First-principles data

transition-state theory on rev-vdW-DF2//r²SCAN+rVV10 predicts that MoO2Br2 adsorbed on a full inhibitor layer of (dimethylamino)trimethylsilane (bound by SiMe3(NMe2) → SiC5H14N* + ½ H2; 2.0 per nm²) on W(110) (clean surface) (A = 1.48 nm² per cell) (remark: not checked against measurements; with estimated vibrations) has an Arrhenius E_a for molecular desorption at 400 °C of 3.90 eV, a log10 of the first-order rate constant for molecular desorption in s⁻¹ at 250 °C of -18.5, a log10 of the first-order rate constant for molecular desorption in s⁻¹ at 400 °C of -10.1 and a log10 of the first-order rate constant for molecular desorption in s⁻¹ at 550 °C of -4.8. transition-state theory on optB88-vdW//r²SCAN+rVV10 predicts that the reaction Si(OH)(OtBu)3 → Si(OH)(OtBu)2* + OtBu* (Si(OH)(OtBu)3 = tris(tert-butoxy)(hydroxy)silane) at a full inhibitor layer of butanethiol (bound by BuSH → C4H9S* + ½ H2; 5.9 per nm²), less one molecule per cell, on Mo(110) (clean surface) (A = 1.54 nm², P = 10 Pa) (remark: not checked against measurements; a structure isn't fully relaxed; a surface atom is drawn up, over an unknown barrier; from a constrained structure, not a true saddle; the inhibitors move aside, over an unknown barrier; with estimated vibrations) has a base-10 logarithm of the unimolecular rate constant from the adsorbed state in s⁻¹ at 250 °C of -67.2. r²SCAN+rVV10 predicts that MoCl5 adsorbed on θ-TaN(0001) with a complete NH layer occupying the sites of the next N layer (A = 0.89 nm² per cell) (remark: crowded by its periodic images; includes a change of the surface's moments; the adsorbed molecule is an ion) has a minimum interatomic distance between Cl of the adsorbed molecule and H of the substrate surface of 2.45 Å, an adsorption-induced elongation of the molecule's longest-stretched Mo-Cl bond of 4 % and a net QTAIM (Bader) charge of the adsorbed species of -0.82 e. ωB97M-V//r²SCAN+rVV10 predicts that the reaction HfCl4 → HfCl3* + Cl* at a full inhibitor layer of aniline (bound by aniline + OH* → C6H6N* + H2O; 3.3 per nm²), less one molecule per cell, on hydroxylated hexagonal La₂O₃(0001) slab with a surface OH concentration of 10.0 nm⁻² (A = 1.20 nm² per cell) (remark: not checked against measurements; other bonds change too; the inhibitors move aside, over an unknown barrier; the slab has a lower form; the surface has many forms, and lower ones may exist) has a reaction energy with the products still adsorbed, referenced to the separated reactants of -2.59 eV. transition-state theory on ωB97M-V//r²SCAN+rVV10 gives the reaction Cl* + Hf(NMe2)4 → NMe2* + HfCl(NMe2)3 (Hf(NMe2)4 = tetrakis(dimethylamido)hafnium) on (0001) surface of β-Si₃N₄ bearing 6.0 chlorine atoms and 6.0 NH groups per square nanometer (A = 1.50 nm², P = 10 Pa) (remark: r2SCAN+rVV10 missed its lab check on sticking probabilities) a log10 of the site-normalized net reaction rate in s⁻¹ at 150 °C, with competing channels neglected of -23.1, a log10 of the site-normalized net reaction rate in s⁻¹ at 250 °C, with competing channels neglected of -19.9, a log10 of the site-normalized net reaction rate in s⁻¹ at 350 °C, with competing channels neglected of -17.8 and a log10 of the site-normalized net reaction rate in s⁻¹ at 450 °C, with competing channels neglected of -16.2. transition-state theory on optB88-vdW//r²SCAN+rVV10 predicts that the reaction Rh(acac)3 → C15H20O6Rh* + H* (by C-H scission; Rh(acac)3 = tris(acetylacetonato)rhodium) at a full inhibitor layer of aniline (bound by aniline → C6H6N* + ½ H2; 1.9 per nm²), less one molecule per cell, on Ru(0001) (clean surface) (A = 1.57 nm², P = 10 Pa) (remark: not checked against measurements; with estimated vibrations) has an activation energy for reaction out of the adsorbed state from the Arrhenius equation at 250 °C of 0.37 eV, a base-10 logarithm of the unimolecular rate constant from the adsorbed state in s⁻¹ at 250 °C of 9.5, a log10(k_rev/s⁻¹) at 250 °C of 7.3 and a log10 of the reactive sticking coefficient at 250 °C of 0.0. transition-state theory on optB88-vdW//r²SCAN+rVV10 predicts that the reaction O-H* + RuO4 → O-RuO3(OH)* on rutile SnO₂(110) with 4.7 nm⁻² terminal OH and 4.7 nm⁻² bridging OH (A = 1.29 nm², P = 10 Pa) (remark: r2SCAN+rVV10 missed its lab check on sticking probabilities; includes a surface proton's move; sensitive to the slab's thickness; the product can fall back, so it assumes a further step that takes 1 s; the product is barely a minimum) has a log10 of the site-normalized net reaction rate in s⁻¹ at 150 °C, with competing channels neglected of -20.6, a log10 of the site-normalized net reaction rate in s⁻¹ at 250 °C, with competing channels neglected of -19.1, a log10 of the site-normalized net reaction rate in s⁻¹ at 350 °C, with competing channels neglected of -18.1 and a log10 of the site-normalized net reaction rate in s⁻¹ at 450 °C, with competing channels neglected of -17.4. r²SCAN+rVV10 gives MoO2Cl2 adsorbed on a full inhibitor layer of pinacolborane (bound by HBpin + H* → BC6H12O2* + H2; 2.7 per nm²), less one molecule per cell, on amorphous Al₂O₃ surface bearing 7.2 OH groups per nm² (A = 1.11 nm² per cell) (remark: one patch of a glass that a learned potential made; the slab has a lower form) a minimum interatomic distance between Cl of the adsorbed molecule and H of the substrate surface of 2.40 Å, a minimum interatomic distance between O of the adsorbed molecule and H of the substrate surface of 2.01 Å, a minimum interatomic distance between Mo of the adsorbed molecule and O of the substrate surface of 2.11 Å, a Δz of the precursor's Mo from the undisturbed layer's top heavy atom, positive above it of -2.0 Å and a net QTAIM (Bader) charge of the adsorbed species of -0.15 e. r²SCAN+rVV10 gives the reaction Cl* + MoO2Cl2 → MoO2Cl3* (bound by one of its O in the place of that Cl) on chlorinated (1̄11) surface of monoclinic HfO₂ with terminal and bridging Cl coverages of 2.3 and 6.9 nm⁻², respectively (A = 1.31 nm² per cell) (remark: this method missed its lab check on barriers; includes the strain of a crowded layer) an E_a from the adsorbed state of 0.61 eV and an E_TS − E(separated reactants) of 0.13 eV. transition-state theory on r²SCAN+rVV10 predicts that the reaction Mo(CO)5* + H2 → Mo(CO)4(H2)* + CO on wurtzite CoO(0001) with 5.7 bridging OH per nm² (a model of cobalt's native oxide), carrying the product of Mo(CO)6 → Mo(CO)5* + CO (A = 1.40 nm², P = 10 Pa) (remark: not checked against measurements; a lower path may exist; the ligand could probably leave far faster unaided) has an activation energy for reaction out of the adsorbed state from the Arrhenius equation at 250 °C of 0.71 eV, a log10 A (s⁻¹), reaction from the adsorbed state, 250 °C of 12.7, a base-10 logarithm of the unimolecular rate constant from the adsorbed state in s⁻¹ at 250 °C of 5.9, a log10(k_rev/s⁻¹) at 250 °C of 12.2 and a log10 of the reactive sticking coefficient at 250 °C of -9.7. ωB97M-V//r²SCAN+rVV10 predicts that (1,3-cyclohexadiene)(methylcyclopentadienyl)iridium adsorbed on SiOCH model surface of methylated a-SiO₂ (2.8 Si-CH₃/nm², 1.4 OH/nm²) (A = 1.45 nm² per cell) (remark: not checked against measurements; one patch of a glass that a learned potential made; the slab may have a lower form) has a molecular ΔE_ads (negative for binding) of -0.88 eV. transition-state theory on r²SCAN+rVV10 predicts that the reaction CoCp(CO)2 → Co(C5H5)(CO)* + CO* (CoCp(CO)2 = dicarbonyl(cyclopentadienyl)cobalt) at a full inhibitor layer of aniline (bound by aniline → C6H6N* + ½ H2; 2.0 per nm²) on bare Co(0001) (1.47 nm² cell, gas at 10 Pa) (remark: not checked against measurements; from a constrained structure, not a true saddle; the inhibitors move aside, over an unknown barrier; the top may be a constrained point on the way into the layer; with estimated vibrations) has a log10 of the site-normalized net reaction rate in s⁻¹ at 150 °C, with competing channels neglected of 2.8, a log10 of the site-normalized net reaction rate in s⁻¹ at 250 °C, with competing channels neglected of 2.1 and a log10 of the site-normalized net reaction rate in s⁻¹ at 350 °C, with competing channels neglected of 1.6. r²SCAN+rVV10 predicts that tricarbonyl(trimethylenemethane)ruthenium adsorbed on a full inhibitor layer of butanethiol (bound by BuSH → C4H9S* + ½ H2; 5.9 per nm²), less one molecule per cell, on Cu(100) (clean surface) (A = 1.01 nm² per cell) (remark: the reference layer relaxed to a lower form) has a closest O···H contact, O of the molecule to H of an inhibitor of 2.58 Å, a Δz of the precursor's Ru from the undisturbed layer's top heavy atom, positive above it of 2.2 Å and a net QTAIM (Bader) charge of the adsorbed species of -0.02 e. transition-state theory on ωB97M-V//r²SCAN+rVV10 predicts that tricarbonyl(trimethylenemethane)ruthenium adsorbed on Si(100)-(2×1) with one Si–OH and one Si–H per dimer and all Si–OH sites along the same edge of the row (A = 1.18 nm² per cell) (remark: not checked against measurements) has an Arrhenius E_a for molecular desorption at 250 °C of 0.49 eV, a log10 of the first-order rate constant for molecular desorption in s⁻¹ at 150 °C of 11.4 and a log10 of the first-order rate constant for molecular desorption in s⁻¹ at 250 °C of 12.6. transition-state theory on HSE06-D3(BJ)//r²SCAN+rVV10 gives the reaction C4H10O3P* + H2 → BuPO3H2 + H* at a full inhibitor layer of butylphosphonic acid (bound by BuPO3H2 + OH* → PC4H10O3* + H2O; 1.4 per nm²) on OH-terminated a-WO₃ (4.1 OH/nm²) as a model for tungsten native oxide (A = 1.46 nm², P = 10 Pa) (remark: r2SCAN+rVV10 missed its lab check on layers' densities and losses; a lower path may exist; one patch of a glass that a learned potential made) an activation energy for reaction out of the adsorbed state from the Arrhenius equation at 250 °C of 2.17 eV, a base-10 logarithm of the unimolecular rate constant from the adsorbed state in s⁻¹ at 250 °C of -10.4, a log10(k_rev/s⁻¹) at 250 °C of 2.9 and a log10 of the reactive sticking coefficient at 250 °C of -23.7. r²SCAN+rVV10 predicts that H2 adsorbed on disordered RuO2 layer on Ru(0001), with 3.8 OH per nm² (a model of ruthenium's native oxide), carrying the product of O-H* + MoOF4 → O-MoOF3* + HF (1.57 nm² cell) (remark: one patch of a glass that a learned potential made) has a difference in cell dipole moment, after minus before adsorption (positive if its positive end points outward) of 0.02 e Å, a ΔΦ_ads of -0.02 eV, a ZPE correction to E_ads of 0.05 eV and an adsorption entropy ΔS_ads at 250 °C and 1 bar, harmonic approximation of -70 J/(mol K). transition-state theory on r²SCAN+rVV10 predicts that the reaction [CH3O3S]* + MoO2Cl2 → Cl* + [CH3O3S]MoO2Cl* at a full inhibitor layer of methanesulfonic acid (bound by MeSO3H → CH3SO3* + ½ H2; 5.6 per nm²) on TiN (100), bare (A = 1.78 nm², P = 10 Pa) (remark: not checked against measurements; from a constrained structure, not a true saddle; its electronic state is in doubt; with estimated vibrations) has an activation energy for reaction out of the adsorbed state from the Arrhenius equation at 400 °C of 4.40 eV, a log10 A (s⁻¹), reaction from the adsorbed state, 400 °C of 10.5 and a base-10 logarithm of the unimolecular rate constant from the adsorbed state in s⁻¹ at 400 °C of -22.4. r²SCAN+rVV10 gives an inhibitor layer of butanethiol (bound by BuSH → C4H9S* + ½ H2) on Ta(110) (clean surface) (1.23 nm² slab cell, inhibitor loading 0.8 molecules/nm²) a van der Waals footprint of the molecules as a fraction of the surface area of 0.24, a maximum gap diameter, d_max of 8.1 Å and a mean molecular height above the surface, measured to the topmost atom of 5.2 Å. rev-vdW-DF2//r²SCAN+rVV10 predicts that the reaction O-H* + RuO4 → O-RuO3(OH)* on GaN(0001) with 75% of the surface Ga atoms bearing OH and 25% bearing H₂O (A = 1.05 nm² per cell) (remark: r2SCAN+rVV10 missed its lab check on barriers; a higher saddle may lie on the way; a lower path may exist; other bonds change too; the polar slab has an unscreened field; the slab has a lower form) has an E_a from the adsorbed state of 0.98 eV and an E_TS − E(separated reactants) of 0.66 eV. optB88-vdW//r²SCAN+rVV10 gives the reaction O-H* + Mo(MeCp)(CO)2(NO) → O-Mo(CO)2(NO)* + MeCpH (Mo(MeCp)(CO)2(NO) = dicarbonyl(methylcyclopentadienyl)(nitrosyl)molybdenum) on amorphous Ta₂O₅ surface bearing 4.7 OH groups per nm² (A = 1.27 nm² per cell) (remark: r2SCAN+rVV10 missed its lab check on barriers; one patch of a glass that a learned potential made; the slab has a lower form) an E_a from the adsorbed state of 1.16 eV and an E_TS − E(separated reactants) of -0.27 eV. transition-state theory on r²SCAN+rVV10 predicts that the reaction O-H* + Ru(EtCp)2 → O-Ru(EtCp)* + EtCpH (Ru(EtCp)2 = bis(ethylcyclopentadienyl)ruthenium) at a full inhibitor layer of (dimethylamino)trimethylsilane (bound by SiMe3(NMe2) + H* → SiC3H9* + C2H7N; 2.5 per nm²) on amorphous Si₂N₂O with surface coverages of 1.7 nm⁻² for NH₂, 3.4 nm⁻² for OH and 3.4 nm⁻² for NH (A = 1.18 nm², P = 10 Pa) (remark: not checked against measurements; from a constrained structure, not a true saddle; its edge-sharing tetrahedra may be unusually reactive; one patch of a glass that a learned potential made; the slab has a lower form; with estimated vibrations) has a log10 A (s⁻¹), reaction from the adsorbed state, 250 °C of 12.8 and a base-10 logarithm of the unimolecular rate constant from the adsorbed state in s⁻¹ at 250 °C of -33.2. optB88-vdW//r²SCAN+rVV10 gives the reaction HfCp(NMe2)3 → Hf(C5H5)(NMe2)2* + NMe2* (HfCp(NMe2)3 = (cyclopentadienyl)tris(dimethylamido)hafnium) on Ir(111) (clean surface) (A = 1.02 nm² per cell) (remark: not checked against measurements; the path is probably at a poor site) a reaction energy to the adsorbed products relative to the separated reactants (annealed surface) of -2.81 eV.